DFT results

At the HSE06@PBE level, an atomically thin sheet of PbI2 shows an ionisation energy of 6.88 eV.
According to HSE06@PBE, an atomically thin sheet of Sb4SSeTe4 (remark: doubtful) has an ionisation energy of 5.10 eV.
At the r²SCAN level, an atomically thin sheet of Ga2Te3 (fixed Sb2Te3 cell) shows an ionisation energy of 5.14 eV.
According to SCAN, an atomically thin sheet of WMoO6 (biaxial in-plane strain ε = +1%) (remark: doubtful) has an ionisation energy of 9.18 eV.
According to PBEsol+D3, an atomically thin sheet of Sb2S3 has an ionisation energy of 5.53 eV.
According to r²SCAN, an atomically thin sheet of ZrNI has an ionisation energy of 6.16 eV.
According to r²SCAN+rVV10, an atomically thin sheet of CdSn5O6 (biaxial in-plane strain ε = +0.8%) (remark: doubtful) has an ionisation energy of 5.04 eV.
At the PBEsol level, a sheet of SnZnSe2 (+2.4% biaxial strain in its plane) (remark: doubtful) shows an ionisation energy of 5.42 eV.